Simulation summary

bare Mo(110), MoCl5 adsorbed on a full inhibitor layer of trimethylamine (bound by NMe3 → C3H8N* + ½ H2; 3.3 per nm²), 1.54 nm² cell
functional: r2SCAN+rVV10
remark: the inhibitors move aside, over an unknown barrier
shortest adsorbate–surface Cl–Mo distance (Cl of the adsorbate, Mo of the surface): 2.48 Å
shortest Mo_mol···Mo_surf contact: 2.65 Å
vertical distance of the precursor's Mo above the undisturbed layer's highest heavy atom: -1.2 Å
q_Bader of the adsorbed molecule: -2.30 e

amorphous MoO3 with 4.1 OH per nm² (a model of molybdenum's native oxide), HfCl4 adsorbed on a full inhibitor layer of aniline (bound by aniline + OH* → C6H6N* + H2O; 2.7 per nm²), less one molecule per cell,, 1.46 nm² cell
functional: r2SCAN+rVV10
remark: one patch of a glass that a learned potential made
shortest adsorbate–surface Cl–Mo distance (Cl of the adsorbate, Mo of the surface): 2.91 Å
shortest adsorbate–surface Hf–O distance (Hf of the adsorbate, O of the surface): 2.12 Å
vertical distance of the precursor's Hf above the undisturbed layer's highest heavy atom: -2.3 Å
q_Bader of the adsorbed molecule: -0.05 e